First-principles data

Formula  Symmetry  Theory  Remark  Total energy with respect to the C2/m-ordered phase [meV per atom]
K2ClBr  R-3m, #166  PBEsol  -  -1.503
ScYN2  P2/m, #10  LDA  doubtful: it includes the strain energy of another functional's geometry  27.68
ZnMgO2  R-3m, #166  r2SCAN  -  2.992